Computed values

rhombohedral K4CdBi2 (11-20) (R-3m), 15.2 Å thick film by DFT-HSE06 -> ionization potential 3.31 eV
tetragonal MgLaZnIn2 (100) (I-4m2), 6.7 Å thick film by HISS -> mean density of states in a window of roughly ±0.2 eV centred on E_F 0.483 states/eV per atom
orthorhombic Ta2VRu5 (100) (Pbam), 10.7 Å thick film by r2SCAN+SOC -> calculated energy gap 0.00 eV
tetragonal Co6AlGe (P4/mmm), neutral missing cobalt atom (v_Co) (site 3 of 3), vs. pure elements, 32 atoms/cell by SevenNet-0 (machine-learned potential) -> formation energy 0.90 eV